{"compound": "Zr3Ga2", "space_group": "P4/mbm", "system": "(201) surface, ending in Ga over Zr", "method": "r²SCAN", "surface formation energy [J m-2]": 1.8}
{"compound": "Tutton salt Tl₂Zn(SO₄)₂·6H₂O", "system": "(100)-oriented surface, O-terminated, with O and TlH beneath", "method": "r²SCAN", "surface formation energy [J m-2]": 0.2}
{"compound": "orthorhombic As4 Bi1 Sn3", "space_group": "Cmmm", "system": "(110)-oriented surface, terminated by half a layer of SnBi, with 2 As beneath", "method": "r2SCAN+rVV10", "surface formation energy [J m-2]": 0.7}
{"compound": "Li2BeF4", "space_group": "R-3", "system": "(21-31) surface, ending in Li over Li and 3 F", "method": "r²SCAN", "surface formation energy [J m-2]": 0.5}
{"compound": "hexagonal Pr3 Sb5 Ti1", "space_group": "P6₃/mcm", "system": "(10-11)-oriented surface, terminated by half a layer of TiSb₂, with Pr beneath", "method": "r2SCAN+rVV10", "surface formation energy [J m-2]": 1.0}
{"compound": "orthorhombic Cu1 La4 Li1 O8", "space_group": "Cmmm", "system": "(131)-oriented surface, terminated by half a layer of O, with 2 La beneath", "method": "r²SCAN", "surface formation energy [J m-2]": 1.2}
{"compound": "monoclinic Au4 Sb2 Sr3", "space_group": "C2/m", "system": "(001)-oriented surface, Au-terminated, with Sr and Sb beneath", "method": "r2SCAN+rVV10", "surface formation energy [J m-2]": 0.8}
{"compound": "Ba5LaO6", "space_group": "C2/m", "system": "(10-1) surface, ending in O over Ba5LaO4", "method": "r²SCAN", "surface formation energy [J m-2]": 0.4}
{"compound": "tetragonal Ag4 Ca1", "space_group": "I4/m", "system": "(121)-oriented surface, Ag4 Ca1-terminated, with Ag4 Ca1 beneath", "method": "r²SCAN", "surface formation energy [J m-2]": 0.8}
{"compound": "trigonal Ge1 In1 Se3", "space_group": "P-31m", "system": "(10-13)-oriented surface, Se-terminated, with Se, Ge (out of GeSe), Se (out of GeSe), In, Se and Se beneath", "method": "r2SCAN+rVV10", "surface formation energy [J m-2]": 0.3}
{"compound": "hexagonal Co1 K6 S4", "space_group": "P6₃mc", "system": "(10-10)-oriented surface, K-terminated, with 2 K beneath", "method": "r2SCAN+rVV10", "surface formation energy [J m-2]": 0.4}
{"compound": "monoclinic yttrium hydroxysulfate (Y(SO₄)(OH))", "space_group": "P2₁/c", "system": "(011)-oriented surface, terminated by O (out of SO), with O (out of YO), half a layer of H, Y (out of YO), 2 O, S (out of SO) and 2 O beneath", "method": "r²SCAN", "surface formation energy [J m-2]": 0.5}
{"compound": "ScS", "space_group": "P63/mmc", "system": "(10-10) surface, ending in S (out of Sc2S) over 2 Sc (out of Sc2S) and 2 S", "method": "r²SCAN", "surface formation energy [J m-2]": 0.9}
{"compound": "monoclinic zirconium nitride fluoride (ZrNF)", "space_group": "P2₁/c", "system": "(011)-oriented surface, F-terminated, with ZrN₂ beneath", "method": "r²SCAN", "surface formation energy [J m-2]": 1.2}
{"compound": "tetradymite-type Sb₂Te₂Se", "system": "(01-18)-oriented surface, Te-terminated, with Sb beneath", "method": "r2SCAN+rVV10", "surface formation energy [J m-2]": 0.3}
{"compound": "rhombohedral Cs2 F6 K1 V1", "space_group": "R-3m", "system": "(10-11)-oriented surface, terminated by half a layer of K, with Cs beneath", "method": "r2SCAN+U", "surface formation energy [J m-2]": 0.4}
{"compound": "monoclinic Mn3 O8 Zn3", "space_group": "C2/m", "system": "(001)-oriented surface, terminated by half a layer of Mn, with Zn beneath", "method": "r²SCAN", "surface formation energy [J m-2]": 1.3}
{"compound": "Heusler YAg₂In", "system": "(100)-oriented surface, terminated by half a layer of Ag, with YIn beneath", "method": "r²SCAN", "surface formation energy [J m-2]": 1.2}
{"compound": "orthorhombic Ga2 Pt1 Sc1", "space_group": "Cmcm", "system": "(010)-oriented surface, Sc-terminated, with 2 Ga beneath", "method": "r²SCAN", "surface formation energy [J m-2]": 1.4}
{"compound": "D019 Ti₃In", "space_group": "P6₃/mmc", "system": "(10-10)-oriented surface, TiIn-terminated, with 2 Ti beneath", "method": "r²SCAN", "surface formation energy [J m-2]": 1.8}
{"compound": "monoclinic La1 Na1 Ni1 O6 W1", "space_group": "P2₁/m", "system": "(001)-oriented surface, terminated by half a layer of Na₂O₂, with WO₂ beneath", "method": "r2SCAN+U", "surface formation energy [J m-2]": 0.8}
{"compound": "orthorhombic Ba2 Ge1", "space_group": "Pnma", "system": "(100)-oriented surface, Ba-terminated, with Ba and 2 Ge beneath", "method": "r²SCAN", "remark": "The ionisation energy lies outside the usual range, so it may be wrong", "surface formation energy [J m-2]": 0.5}
{"compound": "double perovskite LiLa₂SbO₆", "system": "(010)-oriented surface, O-terminated, with O beneath", "method": "r²SCAN", "surface formation energy [J m-2]": 1.2}
{"compound": "Eu5Sn3H", "space_group": "I4/mcm", "system": "(102) surface, ending in Eu over Sn", "method": "r²SCAN", "surface formation energy [J m-2]": 0.7}
{"compound": "RhSn2", "space_group": "I4/mcm", "system": "(110) surface, ending in half a plane of Sn over Sn", "method": "r²SCAN", "surface formation energy [J m-2]": 0.8}
{"compound": "CaSeO4", "space_group": "I41/a", "system": "(112) surface, ending in O over O, O and O", "method": "r²SCAN", "surface formation energy [J m-2]": 0.6}
{"compound": "tetragonal tin(IV) fluoride (SnF₄)", "space_group": "I4₁/amd", "system": "(101)-oriented surface, F-terminated, with F and 2 F beneath", "method": "r²SCAN", "surface formation energy [J m-2]": 0.2}
{"compound": "orthorhombic Bi1 Ge4 Te5", "space_group": "Immm", "system": "(013)-oriented surface, terminated by half a layer of Te, with Ge beneath", "method": "r2SCAN+rVV10", "surface formation energy [J m-2]": 0.3}
{"compound": "monoclinic Gd2 O15 W4", "space_group": "P2₁/c", "system": "(010)-oriented surface, terminated by half a layer of O, with O, O, W, O, half a layer of O and W beneath", "method": "r²SCAN", "surface formation energy [J m-2]": 0.6}
{"compound": "cubic thorium monoarsenide (ThAs)", "space_group": "Fm-3m", "system": "(111)-oriented surface, terminated by half a layer of Th, with As beneath", "method": "r2SCAN+rVV10", "surface formation energy [J m-2]": 2.1}
{"compound": "orthorhombic Ba1 Sb2 Zn2", "space_group": "Pnma", "system": "(100)-oriented surface, Ba-terminated, with Sb beneath", "method": "r2SCAN+rVV10", "surface formation energy [J m-2]": 0.7}
{"compound": "olivine-type Ca₂GeS₄", "system": "(010)-oriented surface, terminated by half a layer of Ca, with S beneath", "method": "r2SCAN+rVV10", "surface formation energy [J m-2]": 0.8}